Calculated properties

* Sr3SbN (No. 194), wavelength: 980, thickness: 1500, diameter: 30, bias: 3, gap: HSE06, bands: semilocal: a photodiode's simulation (drift-diffusion, with HSE06's gap and AMSET on r2SCAN's bands) (remark: for evenly absorbed light, since the calculation absorbs none) photodiode bandwidth 4.04 GHz, saturation current density 1335.7 A/cm²
* ThCuTlSe3 (No. 63): a photodiode's simulation (drift-diffusion, with HSE06's gap and AMSET on r2SCAN's bands) (remark: for evenly absorbed light, since the calculation absorbs none) photodiode bandwidth 1.71 GHz, saturation current density 1104.7 A/cm²
* BaZnBO3F (No. 174): a photodiode's simulation (drift-diffusion, with HSE06's gap and AMSET on r2SCAN's bands) (remark: for evenly absorbed light, since the calculation absorbs none) photodiode bandwidth 3.39 GHz, saturation current density 2506.7 A/cm²
* PbS2 (R-3m): a photodiode's simulation (drift-diffusion, with HSE06's gap and AMSET on r2SCAN's bands) photodiode bandwidth 3.84 GHz, bandwidth-efficiency product 3.84 GHz, saturation current density 464.9 A/cm², quantum efficiency at 355 nm 100 %
* WZr3N6 (No. 36): a photodiode's simulation (drift-diffusion, with HSE06's gap and AMSET on r2SCAN's bands) (remark: for evenly absorbed light, since the calculation absorbs none) photodiode bandwidth 12.12 GHz, saturation current density 6102.6 A/cm²
* AuAsS (No. 29): a photodiode's simulation (drift-diffusion, with HSE06's gap and carriers and r2SCAN+rVV10's spectrum) photodiode bandwidth 9.67 GHz, bandwidth-efficiency product 9.54 GHz, saturation current density 1169.9 A/cm², quantum efficiency at 980 nm 99 %
* Al2Si2O7 (No. 15): a photodiode's simulation (drift-diffusion, with HSE06's gap and AMSET on r2SCAN's bands) (remark: for evenly absorbed light, since the calculation absorbs none) photodiode bandwidth 0.97 GHz, saturation current density 194.2 A/cm²
* Zn3TeSe2 (No. 9), wavelength: 580, thickness: 500, diameter: 5, bias: 0, gap: G0W0, bands: semilocal: a photodiode's simulation (drift-diffusion, with G0W0's gap and AMSET on r2SCAN's bands) (remark: for evenly absorbed light, since the calculation absorbs none) photodiode bandwidth 20.82 GHz, saturation current density 5224.4 A/cm²
* HgMg2Te3 (No. 9): a photodiode's simulation (drift-diffusion, with HSE06's gap and AMSET on r2SCAN's bands) photodiode bandwidth 6.22 GHz, bandwidth-efficiency product 6.22 GHz, saturation current density 369.0 A/cm², quantum efficiency at 355 nm 100 %
* Zn2Na2Si2O7 (No. 40): a photodiode's simulation (drift-diffusion, with HSE06's gap and AMSET on r2SCAN's bands) photodiode bandwidth 2.91 GHz, bandwidth-efficiency product 2.91 GHz, saturation current density 194.5 A/cm², quantum efficiency at 193 nm 100 %
* P2Se3 (No. 14): a photodiode's simulation (drift-diffusion, with HSE06's gap and AMSET on r2SCAN's bands) photodiode bandwidth 2.00 GHz, bandwidth-efficiency product 2.00 GHz, saturation current density 114.6 A/cm², quantum efficiency at 355 nm 100 %
* Ag2TeO3 (No. 14): a photodiode's simulation (drift-diffusion, with HSE06's gap and AMSET on r2SCAN's bands) photodiode bandwidth 0.22 GHz, bandwidth-efficiency product 0.15 GHz, saturation current density 67.2 A/cm², quantum efficiency at 355 nm 71 %
* Mg2Te3O8 (C2/c): a photodiode's simulation (drift-diffusion, with HSE06's gap and AMSET on r2SCAN's bands) photodiode bandwidth 0.69 GHz, bandwidth-efficiency product 0.69 GHz, saturation current density 114.0 A/cm², quantum efficiency at 248 nm 100 %
* CuYPbS3 (No. 62): a photodiode's simulation (drift-diffusion, with HSE06's gap and AMSET on r2SCAN's bands) photodiode bandwidth 0.24 GHz, bandwidth-efficiency product 0.24 GHz, saturation current density 57.4 A/cm², quantum efficiency at 355 nm 100 %
* Sn3SrS4 (No. 6): a photodiode's simulation (drift-diffusion, with HSE06's gap and carriers and r2SCAN+rVV10's spectrum) photodiode bandwidth 7.16 GHz, bandwidth-efficiency product 6.93 GHz, saturation current density 1575.3 A/cm², quantum efficiency at 980 nm 97 %
* RhSbS (P213): a photodiode's simulation (drift-diffusion, with HSE06's gap and AMSET on r2SCAN's bands) photodiode bandwidth 18.68 GHz, bandwidth-efficiency product 18.68 GHz, saturation current density 5893.1 A/cm², quantum efficiency at 405 nm 100 %
* BiSbTe2S (No. 160): a photodiode's simulation (drift-diffusion, with HSE06's gap and AMSET on r2SCAN's bands) (remark: without piezoelectric scattering) photodiode bandwidth 6.35 GHz, bandwidth-efficiency product 6.35 GHz, saturation current density 6068.6 A/cm²
* In3RbS5 (No. 10), wavelength: 355, thickness: 2000, diameter: 50, bias: 3, gap: HSE06, bands: hse06: a photodiode's simulation (drift-diffusion, with HSE06's gap and carriers and r2SCAN+rVV10's spectrum) photodiode bandwidth 1.17 GHz, quantum efficiency at 355 nm 100 %, bandwidth-efficiency product 1.17 GHz, saturation current density 120.8 A/cm²
* In2Ba4Te2Se5 (No. 127): a photodiode's simulation (drift-diffusion, with HSE06's gap and AMSET on r2SCAN's bands) photodiode bandwidth 0.32 GHz, bandwidth-efficiency product 0.32 GHz, saturation current density 21.8 A/cm², quantum efficiency at 355 nm 100 %
* spinel In2ZnO4: a photodiode's simulation (drift-diffusion, with HSE06's gap and AMSET on r2SCAN's bands) photodiode bandwidth 13.10 GHz, bandwidth-efficiency product 13.10 GHz, saturation current density 675.0 A/cm², quantum efficiency at 193 nm 100 %
* InSbS3 (No. 62): a photodiode's simulation (drift-diffusion, with HSE06's gap and AMSET on r2SCAN's bands) photodiode bandwidth 10.71 GHz, bandwidth-efficiency product 10.67 GHz, saturation current density 4318.9 A/cm², quantum efficiency at 405 nm 100 %
* CdTl2SiTe4 (No. 121): a photodiode's simulation (drift-diffusion, with HSE06's gap and carriers and r2SCAN+rVV10's spectrum) photodiode bandwidth 5.53 GHz, bandwidth-efficiency product 1.23 GHz, saturation current density 4159.1 A/cm², quantum efficiency at 940 nm 22 %
* Zn2BaO3 (No. 36), wavelength: 193, thickness: 2000, diameter: 80, bias: 5, gap: HSE06, bands: semilocal: a photodiode's simulation (drift-diffusion, with HSE06's gap and AMSET on r2SCAN's bands) photodiode bandwidth 4.59 GHz, quantum efficiency at 193 nm 100 %, bandwidth-efficiency product 4.59 GHz, saturation current density 384.0 A/cm²
* Ag2HgSiTe3Se (P1), wavelength: 940, thickness: 600, diameter: 5, bias: 1.2, gap: HSE06, bands: hse06: a photodiode's simulation (drift-diffusion, with HSE06's gap and carriers and r2SCAN+rVV10's spectrum) (remark: for evenly absorbed light, since the calculation absorbs none) photodiode bandwidth 12.21 GHz, saturation current density 4595.3 A/cm²
* PdTeCl2 (No. 2): a photodiode's simulation (drift-diffusion, with HSE06's gap and carriers and r2SCAN+rVV10's spectrum) (remark: for evenly absorbed light, since the calculation absorbs none) photodiode bandwidth 1.99 GHz, saturation current density 1251.5 A/cm²
* SnSe2 (No. 43): a photodiode's simulation (drift-diffusion, with HSE06's gap and AMSET on r2SCAN's bands) photodiode bandwidth 1.80 GHz, bandwidth-efficiency product 1.65 GHz, saturation current density 456.8 A/cm²
* SnCa2O4 (No. 55): a photodiode's simulation (drift-diffusion, with HSE06's gap and AMSET on r2SCAN's bands) photodiode bandwidth 6.25 GHz, bandwidth-efficiency product 6.25 GHz, saturation current density 482.5 A/cm², quantum efficiency at 193 nm 100 %
* AgGaO2 (Pna21): a photodiode's simulation (drift-diffusion, with HSE06's gap and AMSET on r2SCAN's bands) photodiode bandwidth 4.79 GHz, bandwidth-efficiency product 4.79 GHz, saturation current density 179.6 A/cm², quantum efficiency at 355 nm 100 %
* ZrGeTe4 (No. 36): a photodiode's simulation (drift-diffusion, with HSE06's gap and AMSET on r2SCAN's bands) photodiode bandwidth 4.43 GHz, bandwidth-efficiency product 4.43 GHz, saturation current density 293.7 A/cm², quantum efficiency at 780 nm 100 %
* calcite-type ScBO3: a photodiode's simulation (drift-diffusion, with HSE06's gap and AMSET on r2SCAN's bands) photodiode bandwidth 1.23 GHz, bandwidth-efficiency product 1.20 GHz, saturation current density 317.8 A/cm², quantum efficiency at 193 nm 98 %
* Ga4CdSb4Se (No. 160): a photodiode's simulation (drift-diffusion, with HSE06's gap and carriers and r2SCAN+rVV10's spectrum) photodiode bandwidth 132.67 GHz, bandwidth-efficiency product 114.25 GHz, saturation current density 46322.1 A/cm², quantum efficiency at 940 nm 86 %
* CdGeTeO6 (P312): a photodiode's simulation (drift-diffusion, with HSE06's gap and AMSET on r2SCAN's bands) photodiode bandwidth 5.43 GHz, bandwidth-efficiency product 5.43 GHz, saturation current density 318.7 A/cm², quantum efficiency at 193 nm 100 %